DFT results

| compound | case | theory | remark | result |
|---|---|---|---|---|
| Si dangling bond (backed by two Si and one O) with added H near the interface of La-doped HfO2/SiO2 on Si(001) | 0.5 Å inside the Si from interface 1, where its top (001) surface meets SiO₂ | HISS | one site in one model; a lower structure may be missing; the same calculation in HSE06 missed its lab check | binding energy (positive if bound) relative to a free H atom (charge 0 before and after) 3.71 eV; binding energy (positive if bound) relative to a free H atom (Fermi level at the VBM of Si) 3.38 eV; binding energy (positive if bound) relative to a free H atom (Fermi level at mid-gap of Si) 3.71 eV; binding energy (positive if bound) relative to a free H atom (Fermi level at the CBM of Si) 3.71 eV |
| an O vacancy with added H near the interface of amorphous SiO2 on amorphous InGaZnO4 (model 2) | 2.3 Å into the amorphous InGaZnO4 from interface 1 | DFT (r2SCAN) | one site in one model; the defect moves or rebonds away from this site; an unsure charge correction; a lower structure may be missing; the passivant doesn't stay bonded at the defect; a nearby site is lower; a lower state of another sort isn't counted; includes a wider rearrangement of the stack; not checked against measurements | binding energy (positive if bound) relative to a free H atom (Fermi level at the VBM of amorphous InGaZnO4) 4.33 eV; binding energy (positive if bound) relative to a free H atom (Fermi level at mid-gap of amorphous InGaZnO4) 3.58 eV; binding energy (positive if bound) relative to a free H atom (Fermi level at the CBM of amorphous InGaZnO4) 2.82 eV |